Computed values

| Compound | Case | Functional | Remark | Result |
|---|---|---|---|---|
| aqueous cleavage of the Si-N bond of SiF3-NHSiH3 (a cluster model of silicon nitride) by NH2OH (by its O) | 3 further explicit waters, etchant at 1 mol/L, associative path | PBE0-D3(BJ)/SMD//B3LYP-D4 | this method missed its lab check; no saddle was found, so a constrained structure stands in for it | activation free energy from the separated reactants to the first transition state (Si–O bond formation) at 25 °C 26.0 kJ/mol |
| aqueous cleavage of the Ge-O bond of GeH2(GeH3)-OH (a cluster model of germanium) by HF2⁻ | 3 further explicit waters, etchant at 1 mol/L, associative path | PBE0-D3(BJ)/SMD//B3LYP-D4 | this method missed its lab check; no saddle was found, so a constrained structure stands in for it | free energy of TS1 (Ge–F formation with H transfer) relative to the isolated reactants at 25 °C 57.6 kJ/mol; ΔG‡(TS2) with respect to the separated reactants for Ge–O bond scission at 25 °C 35.8 kJ/mol |